DFT results

Within PET-OMat-S (machine-learned potential), Pd2CaSrSi2 in P4mm is found to have a lowest optical phonon at the zone centre (negative if imaginary) of 87.60 cm⁻¹.